First-principles data

With DFT (r2SCAN), we obtain for NbCoB in #189 a formation energy from the elements of -0.6 eV per atom.

Calculations on Sn2OS3 in #142 with r²SCAN+rVV10 yield a D_calc of 3.61 g cm⁻³, an energy relative to competing phases of 238 meV/atom and an atomisation energy per atom of 3.81 eV per atom.

Calculations on NaCaSb in #189 with DFT (r2SCAN) yield a bulk modulus B of 35 GPa.

With AFQMC on cohesion (with the RPA's size correction), we obtain for LiScO2 in I41/amd an E_coh (AFQMC) of 6.03 eV per atom and a fraction of the cohesive energy due to electron correlation of 31 %.

Calculations on MgB26 in P-4n2 with SCAN yield a D_calc of 2.54 g cm⁻³.

Calculations on Ba3NiTe4 in Cmcm with DFT (r2SCAN) yield a cell volume per atom of 39 Å3/atom.

With DFT (r2SCAN), we obtain for LiTa27O27 in #123 a net magnetization of 0.0 μB per atom.

With DFT (r2SCAN), we obtain for InTaN in #139 a cell volume per atom of 15 Å3/atom.

Calculations on Cu2NiCl6 in #12 with r²SCAN+U yield a computed band-gap energy of 0.7 eV.

With DFT (r2SCAN), we obtain for YCu in I41/amd (remark: the magnetic order is undecided) a largest local moment of 0.02 μB, a magnetization of 0.02 T and an abs((N_↑ − N_↓)/(N_↑ + N_↓)) at E_F of 4 %.

With r²SCAN+rVV10, we obtain for the (201) surface of Fe7Ge in C2/m an electron work function of 4.8 eV.

With r²SCAN+rVV10, we obtain for AuAl2TiS5 in #6 a D_calc of 4.41 g cm⁻³, an energy relative to competing phases of 114 meV/atom, an atomisation energy per atom of 4.60 eV per atom and a N(E_F) of 0.24 per eV per atom.

Calculations on Ni6O5F2 in #166 with r²SCAN+U+rVV10 yield a net magnetization of 0.0 μB per atom.

With DFT (r2SCAN), we obtain for Ba2WO3N in #71 a net magnetization of 0.0 μB per atom.

With DFT (r2SCAN), we obtain for MnBe3 in I4/mmm a computed band-gap energy of 0.0 eV.

Calculations on Mo5NiP2 in #81 with r²SCAN+rVV10 yield a D_calc of 9.03 g cm⁻³, an energy relative to competing phases of 32 meV/atom and a N(E_F) of 0.65 per eV per atom.